r2SCAN+rVV10 run on normal-density SiO2 continuous random network generated by bond switching, one N2 molecule, at the bottleneck of one simulation cell, within a ring of 7 Si and 7 O, centered 2.38 Å from the nearest atom of the unperturbed glass, shortest contact N···O 2.53 Å (remark: this method missed its lab check on average over such films; the glass is a bond-switching model) finished: overall permeation barrier along the optimal minimum-energy path (MEP) through the glass, referenced to the isolated gas species = 0.72 eV, migration energy Em (deepest site to the peak of the lowest-barrier path across the glass) = 0.99 eV, ZPE correction to the permeation barrier = 0.06 eV
ωB97M-V//ωB97X-D3(BJ) run on gas-phase dissociation HfCpCl⁺ → HfCp⁺ + Cl (remark: not checked against measurements; a ground state's spin is unsure; spin-contaminated) finished: dissociation energy at 0 K = 4.91 eV
PBEsol ΔSCF on HSE06 geometries run on SiO2 layer on the (111) surface of silicon, Si atom (bonded to 4 O at 1.60 to 1.63 Å; 6.0 Å into the amorphous SiO2 from the interface) in a stack (remark: atoms' shifts narrowly missed their lab check; one small model of the interface; the frozen core made Si's shifts 12% too large in test molecules; includes this model's interface dipole) finished: Si 2p binding energy shift relative to the average inside the Si layer = 3.42 eV, Si 2p binding energy shift without final-state screening, measured from the average line inside the silicon = 1.07 eV, final-state contribution to the Si 2p core-level shift relative to the mean line inside the silicon = 2.35 eV
rev-vdW-DF2 run on adsorbed SiI on the silicon-terminated (210) surface of TiSi (indexed with b < c < a) finished: shortest adsorbate-surface Si-Si bond length = 2.47 Å, shortest Si–Ti bond length between adsorbate and surface = 2.52 Å, shortest I–Ti bond length between adsorbate and surface = 2.85 Å, Si–I bond length in the adsorbate = 2.74 Å
DFT-PBEsol run on wurtzite AlN with Zn on 8.33% of the cation sites and Si on 8.33% of the cation sites, (0001) film at -2% biaxial strain, one quasi-random Al40Zn4Si4N48 cell (remark: not checked against measurements) finished: lattice constant a = 3.047 Å, c-axis lattice constant = 5.056 Å
PBEsol on r2SCAN+rVV10 geometries run on a vacancy of N at the 180° domain wall on (10-10) in wurtzite GaN, the zigzag inversion boundary IDB*, charge +3, one defect per 99 Å² of wall, wall moving held flat (remark: not checked against measurements; one structure has almost no gap; uncorrected for its images' field, which can attract the wall) finished: migration barrier for the domain-wall step through the defect, easier direction = 2.195 eV, domain-wall step barrier through the defect, harder direction = 2.897 eV, maximum cumulative energy rise as the domain wall passes the defect, easier direction = 3.761 eV, largest overall uphill energy for the domain wall to get past the defect, harder of the two directions = 3.762 eV
DFT-r2SCAN run on reduced-density amorphous InGaZnO4 (ρ = 5.24 g cm⁻³), O atom (bonded to 2 In and 2 Zn; 2.77 Å from the defect) at an O vacancy holding two H (charge 0; as two H on metals; the missing O was bonded to 2 In and 2 Zn; nearest metals Zn at 2.1 Å, In at 2.2 Å, Zn at 2.6 Å, In at 3.2 Å and Ga at 3.4 Å) (remark: not checked against measurements; a learned potential made the glass; includes a lasting rearrangement of the glass; with the core hole its sign may differ) finished: initial-state ΔBE(O 1s) vs. the O mean in the defect-free film = 0.32 eV, initial-state ΔBE(O 1s) vs. the same atom without the defect = -0.01 eV
a collision-limit estimate on ωB97M-V//PBE0-D3(BJ) run on gas-phase reaction [CdBr2]2 → 2 CdBr2 (remark: not checked against measurements) finished: log10 of an upper bound on the high-pressure rate constant in s⁻¹ at 200 °C = 6.6, log10 of an upper bound on the high-pressure rate constant in s⁻¹ at 300 °C = 8.3, log10 of an upper bound on the high-pressure rate constant in s⁻¹ at 400 °C = 9.5
PBEsol (partly with r2SCAN force constants) + T-matrix and Boltzmann transport run on zinc-blende BP [F-43m], interstitial C atom, 1 × 10²⁰ cm⁻³ defects in the +1 charge state, 1 unpaired electron each, excluding scattering by free carriers (remark: the same calculation in r2SCAN missed its lab check on dopants that give free carriers; leaves out scattering by the defect's spin or reorientation; from a small supercell, whose images affect the defect strongly) finished: average phonon-defect scattering rate at 1.5 THz due to force-constant changes only = 0.20 ns⁻¹, average phonon-defect scattering rate at 2 THz due to force-constant changes only = 0.69 ns⁻¹, average phonon-defect scattering rate at 3 THz due to force-constant changes only = 4.9 ns⁻¹, average phonon-defect scattering rate at 4 THz due to force-constant changes only = 27 ns⁻¹, average phonon-defect scattering rate at 6 THz due to force-constant changes only = 140 ns⁻¹, average phonon-defect scattering rate at 8 THz due to force-constant changes only = 83 ns⁻¹
DFT-r2SCAN run on (31-43) TB in h.c.p. Zr (remark: r2SCAN puts another bulk phase lower; may depend on the cell's size; the boundary is a wide layer) finished: largest interstitial site radius, taken to the nearest atomic centre rather than the atom's surface = 2.25 Å
transition-state theory on optB88-vdW//r2SCAN+rVV10 run on amorphous WO3 with 4.1 OH per nm² (a model of tungsten's native oxide), reaction O-H* + MoO2Cl2 → O-MoO2Cl* + HCl at a full inhibitor layer of (dimethylamino)trimethylsilane (bound by SiMe3(NMe2) + H* → SiC3H9* + C2H7N; 2.7 per nm²), 1.46 nm² cell, gas at 10 Pa (remark: not checked against measurements; from a constrained structure, not a true saddle; one patch of a glass that a learned potential made; the products lie above the transition state; with estimated vibrations) finished: Arrhenius activation energy of the reaction from the adsorbed state at 400 °C = 1.39 eV, log10[k(400 °C)/s⁻¹] for the adsorbed precursor state reacting = 1.4, log10 of the reaction probability at 400 °C = -12.5
r2SCAN+rVV10//rev-vdW-DF2 run on the reaction SiCl2CH3* → SiClCH3* + Cl* on Ru(0001) (remark: the same calculation in rev-vdW-DF2 missed its lab check) finished: barrier height from the adsorbed reactant to the transition state = 0.09 eV